1. alpha-quartz SiO2 [P3221], Ir on Si's site: r2SCAN with HSE06 band edges (remark: a further charge may be stable; the carriers may be the host's own; a charge may not be stable) highest stable charge state 2 e
2. Ga dangling bond (backed by three N) with added OH near the interface of Al2O3 on Al0.25Ga0.75N(0001), Ga-face Al0.25Ga0.75N(0001)/Al2O3, interface no. 1, 0.8 Å on the Al0.25Ga0.75N side: hybrid DFT (HSE06) (remark: one site in one model; the site was built around H, so may be tight; a lower structure may be missing; the passivant also bonds to other atoms; not checked against measurements) E_b (positive if bound) relative to an isolated OH radical at fixed charge 0 4.32 eV, binding energy (positive if bound) relative to a free OH radical (Fermi level at the VBM of Al0.25Ga0.75N) 1.33 eV, binding energy (positive if bound) relative to a free OH radical (Fermi level at mid-gap of Al0.25Ga0.75N) 3.19 eV, binding energy (positive if bound) relative to a free OH radical (Fermi level at the CBM of Al0.25Ga0.75N) 4.03 eV
3. a-InGaZnO4, O atom (bonded to 1 In and 2 Ga; 2.94 Å from the defect) at an O vacancy holding two H (charge 0; as two H on metals; the missing O was bonded to 1 In and 2 Ga; nearest metals Ga at 2.0 Å, Ga at 2.0 Å, In at 2.4 Å, Zn at 2.9 Å and Zn at 3.0 Å): LAK on r2SCAN geometries (remark: such values missed their lab check; a learned potential made the glass) ¹⁷O quadrupole coupling constant (C_Q) 5.45 MHz
4. pristine iridium (111) substrate, surface Ir atom (bonded to H and 9 Ir; level with the adsorbate-free surface's top heavy atom; one of 2 alike) beside reacted SiH3Cl (split into ClSi (on Ir) and 3 × H (on Ir)), areal coverage of 0.98 per square nanometer: r2SCAN ΔSCF on r2SCAN+rVV10 geometries (remark: its lab check passed, but had no case like this; other products may be lower) iridium 4f7/2 electron binding energy below the Fermi level after calibration against a single experimental peak 60.35 eV, binding energy offset of the iridium 4f7/2 photoemission peak from the substrate's own peak -0.46 eV, initial-state term of ΔE_B(Ir 4f7/2) relative to the substrate line -0.47 eV, core-hole screening contribution to the Ir 4f7/2 BE shift relative to the substrate signal 0.01 eV
5. thermal ALD of Mo on Mo(110) using MoO2F2 and Al(CH3)3, doses: 10 Pa for 2 s then 100 Pa for 10 s, with 5 s purges: a mean-field microkinetic model on RPBE//rev-vdW-DF2 (worse than guessing on published processes) (remark: this model missed its lab check; saturation is unsure, as dense layers rebuild the surface; self-limited growth, with solid C favoured) net areal density of Mo atoms added per cycle at 400 °C 0.15 atoms/nm²
6. the reaction 2 NiCp2(g) + 3/2 SiH3Cl(g) → Ni2Si(s) + 4 CpH(g) + 1/2 SiHCl3(g): ωB97M(2) with measured sublimation enthalpies and rev-vdW-DF2's formation energy of the solid (remark: the same calculation in ωB97M-V missed its lab check) 298 K reaction enthalpy -1.54 eV
7. gaseous tetramethoxozirconium (Zr(OMe)4), O atom (bonded to C and Zr; one of 4 alike), in the isolated-molecule limit: r2SCAN+rVV10 internuclear distance of the oxygen-carbon bond 1.39 Å, internuclear distance of the oxygen-zirconium bond 1.93 Å
8. P at the Cu(111)/TiN(111) coincidence interface with N-terminated TiN, 1 solute per 0.66 nm², 4:3 surface unit cell match, twist angle 30°, TiN strain -2.4% and -2.4%: DFT (r2SCAN) (remark: not checked against measurements; an idealized interface, with no sites tried inside the TiN) surface segregation energy E_seg^surf relative to substitution in bulk Cu, solute on the TiN fracture surface (negative if bound) -1.97 eV
9. surface reaction RhCl(PF3)_ads → RhCl_ads + PF3_ads over Rh(111): RPBE//rev-vdW-DF2 (remark: this method puts whole depositions too far uphill) ΔE of reaction with adsorbates at infinite separation 0.17 eV
10. amorphous In-Ga-Zn-O (In:Ga:Zn = 5:1:3), Ga atom (bonded to 4 O at 1.81 to 1.91 Å), defect-free, melt-quenched sample 2: LAK on r2SCAN geometries (remark: such values missed their lab check; a learned potential made the glass) C_Q(⁷¹Ga) 19.8 MHz
11. Si3N4 (amorphous), reaction Si-N + H2 → Si-H + H-N of one molecule with one Si-N bond, single representative site, initially r(Si–N) = 1.74 Å, 4 N on the attacked Si, 3 Si on the leaving N, angles to the bond 109°/130°, final state (FS): r2SCAN+rVV10 (remark: a learned potential made the glass; the attacked bond doesn't fully break) r(Si_attacked–N_leaving) 1.93 Å, d(Si–H) between the attacked atom and the attacking atom from the molecule 1.52 Å, distance of the transferred hydrogen from the incoming molecule's attacking hydrogen 1.96 Å, r(leaving N···transferred H) 1.03 Å
12. an isolated pair of neutral Ga and Se atoms, lowest electronic state found, the interaction energy over the bare nuclei's repulsion: scalar-relativistic r2SCAN (remark: not checked against measurements) φ(r = 1.2 Å) 0.00332, φ(r = 1.3 Å) 0.00222, φ(r = 1.4 Å) 0.00141, φ(r = 1.5 Å) 0.000809, φ(r = 1.6 Å) 0.000371, φ(r = 1.8 Å) -0.000167
13. B3-type AlN with cation-site occupancies of 4.17% Zn and 2.08% V, stress-free, Al45Zn2VN48 SQS supercell, one configuration: DFT (r2SCAN) (remark: not checked against measurements) a-axis lattice parameter 4.382 Å
14. non-crystalline Ta2O5 with 4.7 surface OH groups per square nanometer, reaction [C4H9O3P]H* + Hf(NMe2)4 → [C4H9O3P]Hf(NMe2)3* + HNMe2 (Hf(NMe2)4 = tetrakis(dimethylamido)hafnium) at a full inhibitor layer of butylphosphonic acid (bound by BuPO3H2 + OH* → PC4H10O3* + H2O; 4.7 per nm²), 1.27 nm² periodic slab model: ωB97M-V//r2SCAN+rVV10 (remark: not checked against measurements; one patch of a glass that a learned potential made; the separated products may be too high; the slab has a lower form) energy of the separated products relative to the separated reactants -0.16 eV
15. molybdenum in place of an nickel atom in amorphous Ni50Zr50, avg. over sites: RPBE on r2SCAN geometries (remark: not checked against measurements; a learned potential made the glass; only 1 site gave a value; sites were chosen for an easy hop of the host's atom) attractive interaction energy with a neighbouring Ni vacancy (negative if repulsive) -0.20 eV, ΔE‡ for the hop into a neighboring Ni vacancy 0.54 eV
16. bare α-Al2O3(0001), F atom (bonded to Al of the surface; 2.3 Å above the adsorbate-free surface's top heavy atom) of reacted WF6 (split into F4W (on Al and O) and 2 × F (on Al)), coverage 0.73 per nm²: r2SCAN ΔSCF on r2SCAN+rVV10 geometries (remark: not checked against measurements; other products may be lower) ΔBE(F 1s) vs. F bonded to W in WF6(g) -4.02 eV, F 1s BE shift, initial-state part (reference: F bonded to W in gas-phase WF6) -4.07 eV, final-state relaxation contribution to the F 1s chemical shift from fluorine bonded to tungsten in the free WF6 molecule 0.05 eV